We ran DD-PBE0 on V_O in a-In-Mg-Zn-O (In:Mg:Zn = 3:1:2) (EF − E_CBM = 0, Δμ = 0 with respect to ½O2) (remark: a learned potential made the glass; not checked against measurements) and found that its σ of the defect formation energy E^f over all sampled sites for q = +2 is 0.75 eV.
When interstitial F in amorphous In-Ga-Zn oxide (In:Ga:Zn = 2:3:1) (Fermi level at the conduction band minimum, against ½F2) is calculated with r²SCAN (remark: a learned potential made the glass; not checked against measurements), the σ of the defect formation energy E^f over all sampled sites for q = -1 is 0.27 eV.
We ran HISS on interstitial hydrogen in amorphous SnO2 (EF − E_CBM = 0, Δμ = 0 with respect to ½H2) (remark: a learned potential made the glass; not checked against measurements; some of its traps are shallow in r2SCAN, and may ionise in a larger cell) and found that its σ of the defect formation energy E^f over all sampled sites for q = -1 is 0.50 eV.
When the F_O defect in a-In-Ga-Zn-O with a cation ratio of In:Ga:Zn = 1:3:2 (EF = CBM, chemical-potential references ½F2, ½O2) is calculated with DD-PBE0 (remark: a learned potential made the glass; not checked against measurements), the σ of the defect formation energy E^f over all sampled sites for q = +1 is 0.37 eV.